Simulation summary

We ran HSE03 on Ba4Hf2ZrPbO12 (I4/mmm) (remark: doubtful: it includes the strain energy of another functional's geometry) and found that its mixing enthalpy with respect to P4/mmm Ba2HfPbO6 and P4/mmm Ba2HfZrO6 is -6.337 meV per atom.